monoclinic AuCu₃Sb₈ (#12) by r2SCAN+SOC => formation enthalpy 0.05 eV atom⁻¹
CsVAs2 (Fd-3m) by LDA => formation enthalpy -0.22 eV atom⁻¹
monoclinic WTaTi₂C₄ (#10) by PBEsol => formation enthalpy -0.69 eV atom⁻¹
orthorhombic Hg₂AgBSe₄ (#31) by PBEsol+D3(BJ) (remark: doubtful: it includes the strain energy of another functional's geometry) => formation enthalpy -0.08 eV atom⁻¹
monoclinic GaSc₂YN₄ (#6) by r2SCAN+SOC => formation enthalpy -1.52 eV atom⁻¹
triclinic ZnMg₃Cd₂Te₆ (#1) by PET-OMat-S (machine-learned potential) => formation enthalpy -0.67 eV atom⁻¹
tetragonal PtRuW₂ (#123) by r2SCAN => formation enthalpy -0.15 eV atom⁻¹
tetragonal ZnV₂Zr₃ (#123) by LDA (remark: not the ground state; doubtful) => formation enthalpy 0.04 eV atom⁻¹
tetragonal ZnBeTe₂ (#122) by r2SCAN => formation enthalpy -0.51 eV atom⁻¹
CsVOBr3Cl (P1) by rVV10 => formation enthalpy -1.69 eV atom⁻¹
Au4SrAs2 (R-3m) by r2SCAN+SOC => formation enthalpy -0.34 eV atom⁻¹
triclinic ordered Sn₀.₂₅Ge₀.₇₅O (#1) by MACE-MPA-0 (machine-learned potential) (remark: doubtful: it includes the strain energy of another functional's geometry) => formation enthalpy -1.33 eV atom⁻¹
Ba3P2 (P-3m1) by LDA => formation enthalpy -1.10 eV atom⁻¹ [lab value: Ba3P2 (phase not stated): formation enthalpy -118 kcal/mol (298 K)]
triclinic FeC₂N₂S₂ (#2) by r2SCAN+rVV10 (remark: doubtful) => formation enthalpy 0.05 eV atom⁻¹
triclinic ordered AgIn₀.₅Ga₀.₅Br₂I₂ (#1) by r2SCAN => formation enthalpy -0.81 eV atom⁻¹
rhombohedral ordered Cd₀.₈Hg₀.₂S₀.₂Te₀.₈ (#160) by PET-OMAD-S (machine-learned potential) => formation enthalpy -0.35 eV atom⁻¹
orthorhombic Ta₂TiC₃ (#71) by MS2 (remark: doubtful: it includes the strain energy of another functional's geometry) => formation enthalpy -0.75 eV atom⁻¹
tetragonal AlZr₆Mg (#123) by PBEsol => formation enthalpy -0.16 eV atom⁻¹
trigonal Mo₂Ti₃Si₃C₈ (#156) by PBEsol => formation enthalpy 0.09 eV atom⁻¹
trigonal Ga₂Al₂N₃As (#156) by HSE06 (remark: doubtful: it includes the strain energy of another functional's geometry) => formation enthalpy -0.54 eV atom⁻¹
trigonal Nb₃S₅Se (#156) by rVV10 => formation enthalpy -1.10 eV atom⁻¹
PtAuAg2 (P-6m2) by LDA => formation enthalpy -0.04 eV atom⁻¹
CaMgGe (P63/mmc) by HSE06 => formation enthalpy -0.52 eV atom⁻¹
Li3AlGa2O6 (C2/m) by PBEsol => formation enthalpy -2.29 eV atom⁻¹